Simulation summary

When cobalt iron antimonide (CoFeSb) [P4/nmm] is calculated with r2SCAN meta-GGA, the softest optical mode frequency at q = 0 (negative if unstable) is 108.1 cm-1.